With RPBE, we obtain for AuSbTe$_{2}$ in R3m (remark: doubtful: it includes the strain energy of another functional's geometry) a ΔE$_{f}$ of -0.03 eV per atom.

With r2SCAN+rVV10, we obtain for WReS₃Te in P2₁/m a ΔE$_{f}$ of -0.52 eV per atom.

Calculations on O$_{4}$SiSn in Pmn2$_{1}$ with PBEsol+D3(BJ) yield a ΔE$_{f}$ of -2.12 eV per atom.

With DFT-PBE, we obtain for Ga$_{3}$InP$_{2}$Sb$_{2}$ in Cm (remark: doubtful: it includes the strain energy of another functional's geometry) a ΔE$_{f}$ of -0.20 eV per atom.

Calculations on Cs₂LiSbIBr₅ in Cm with PET-OMat-S (machine-learned potential) yield a ΔE$_{f}$ of -1.35 eV per atom.

With PET-MAD-S 1.6 (machine-learned potential), we obtain for Cd3Se2S in Imm2 a ΔE$_{f}$ of -0.78 eV per atom.

Calculations on a nanosheet of HfRe$_{2}$S$_{3}$Se$_{3}$ with DFT-PBE yield a ΔE$_{f}$ of -0.79 eV per atom.

With DFT (LDA), we obtain for In4AlGaP4As2 in C222 a ΔE$_{f}$ of -0.29 eV per atom.